With PBEsol+DMFT, we obtain for Ti2Si (space group I4/mcm) a long-time d-shell moment in the paramagnet (maximum over sites) of 0.115 μB, a highest instantaneous on-site magnetic moment of the d electrons of 1.645 μB and a ratio of the quasiparticle effective mass to the band mass of 1.170.

Calculations on PtSe2I6 (space group P-1) with rVV10 yield a formation energy per atom of -0.39 eV atom⁻¹.

Calculations on SrMg4SO4 (space group C2/m) with DFT (LDA) (remark: doubtful) yield a harmonic mean of the directional hole effective masses of 0.639 m₀.

With SOGGA, we obtain for HgZn3S3Se (space group R3m) an atomic volume of 21.2 A^3/atom.